Crystal & Case & Method & Remark & ETS − E_gas for permeation (TS: highest point of the easiest path through the glass, gas: free-gas reference state) [eV] & Diffusion barrier (highest point on the lowest-barrier path through the glass, relative to the lowest-energy site) [eV] \\
\hline
borosilicate glass with an atomic ratio B:Si = 4:15 (modeled as Si₃₀B₈O₇₂) & one Ar atom, single-cell bottleneck in a ring containing 8 silicon, 3 boron and 11 oxygen atoms, center-to-nearest-atom distance 1.92 Å in the pristine glass, closest approach 2.67 Å between Ar and O & PBE0-D3(BJ) on r²SCAN+rVV10 geometries & not checked against measurements; the glass is a bond-switching model & 0.99 & 1.19 \\